{"formula": "a-SiO2 with a surface OH coverage of 4.1 per nm²", "case": "(cyclopentadienyl)tris(dimethylamido)hafnium adsorbed on a full inhibitor layer of butyltrihydroxysilane (bound by Si(nBu)(OH)3 + H* → SiC4H11O2* + H2O; 2.8 per nm²), A = 1.45 nm² per cell", "xc": "rev-vdW-DF2//r2SCAN+rVV10", "remark": "not checked against measurements; one patch of a glass that a learned potential made; the slab has a lower form", "E_ads of the molecule (negative = bound) [eV]": -0.88}